DFT results

## K2CoPdF6 [P4/m]
r2SCAN linear response results
linear-response magnon bandwidth W: 245 meV
paramagnetic Curie temperature θ_p from linear-response theory: -467 K
magnon velocity from linear response: 42.7 km/s

## orthorhombic FeBi2O2F4 [Cmce]
r2SCAN+U results
average volume per atom: 13.3 A^3/atom

## orthorhombic VAlBeO4 [Cmcm]
r2SCAN+U results
magnetization M: 0.00 μ_B/atom

## rhombohedral Zn3Na2KSb3 [R32]
HSEsol results
magnetization M: 0.00 μ_B/atom

## BaTi2O5 [C2]
r2SCAN results
magnetization M: 0.00 μ_B/atom

## orthorhombic PtZrSc [Fddd], non-spin-polarized
PBE results
ΔE_f: -0.80 eV atom⁻¹

## tetragonal HgTa7S2 [P4/mmm]
r2SCAN+rVV10 results
average volume per atom: 18.6 A^3/atom

## K2Na2SiO4 [P-1]
r2SCAN results
magnetization M: 0.00 μ_B/atom

## BaMn(CO3)2 [P63/m]
r2SCAN+rVV10 results
average volume per atom: 12.8 A^3/atom

## rhombohedral AcLiTeF2 [R-3m]
r2SCAN with spin-orbit coupling results
spin splitting at the top of the valence band with the r2SCAN meta-GGA: 0.000 meV
r2SCAN Rashba coefficient α_R at the valence band maximum: 0.00 eV Å
CB-edge spin splitting Δ_c from r2SCAN: 0.000 meV
Rashba coupling strength α_R at the bottom of the conduction band in r2SCAN: 0.00 eV Å
valley splitting energy at the top of the valence band with the r2SCAN meta-GGA: 0.000 meV

## orthorhombic MgBaS2 [Cmcm]
derived from G0W0 with the Bethe-Salpeter equation (from r2SCAN) results
calculated absolute offset of the optical energy gap from 5.2 eV: 1.41 eV

## hexagonal CuGdSi [P63/mmc]
r2SCAN results
ΔE_f: -0.68 eV atom⁻¹

## HoInH [P4/mmm]
r2SCAN results
crystallographic density D_x: 8.79 g/cm3
electronic DOS g(E_F): 0.35 per eV per atom

## triclinic CuNa7F9 [P1]
r2SCAN results
crystallographic density D_x: 3.01 g/cm3
E_hull (compound itself excluded from the hull): 52 meV per atom
crystal binding energy relative to isolated atoms: 3.86 eV atom⁻¹

## orthorhombic Cu3CaO4 [Cmmm]
r2SCAN+rVV10 results
average volume per atom: 11.8 A^3/atom

## LiBiF6 [R-3]
r2SCAN results
incompressibility: 20 GPa

## monoclinic Ta4Ag2O11 [C2]
r2SCAN results
average volume per atom: 12.2 A^3/atom

## rhombohedral CrTeO3F3 [R3]
r2SCAN+U results
remark: the magnetic order is undecided
largest local moment: 2.34 μ_B
magnetic polarization J: 0.00 T
energetic preference for ferromagnetism over the lowest-lying alternative ordering: -0.3 meV per magnetic atom

## cubic BiNiCe [F-43m]
r2SCAN results
remark: the magnetic order is undecided
largest local moment: 0.93 μ_B
magnetic polarization J: 0.16 T
magnitude of the spin polarization at the Fermi level: 63 %
energetic preference for ferromagnetism over the lowest-lying alternative ordering: 1 meV per magnetic atom

## orthorhombic OsHfGe [Pnma]
r2SCAN results
magnetization M: 0.00 μ_B/atom

## CeSiBO5 [P31]
r2SCAN+U results
remark: the magnetic order is undecided
largest local moment: 0.95 μ_B
magnetic polarization J: 0.13 T
energetic preference for ferromagnetism over the lowest-lying alternative ordering: 0.0 meV per magnetic atom

## triclinic Hg7O6Cl2 [P-1]
r2SCAN+rVV10 results
average volume per atom: 18.2 A^3/atom

## triclinic KHSO4 [P1]
the Bethe-Salpeter equation (on r2SCAN's bands) results
BSE binding energy of the lowest singlet exciton: 1.662 eV
energy separation from S_1 to the first bright excitonic state: 686 meV
total oscillator strength per unit volume of the lowest-energy bright exciton: 0.19 per nm³
f_osc (first bright exciton, optimal polarization): 0.6 per nm³
singlet–triplet energy gap ΔE_ST: 404.7 meV

## hexagonal BeSc2Si3 [P6/mmm]
r2SCAN results
ΔE_f: -0.58 eV atom⁻¹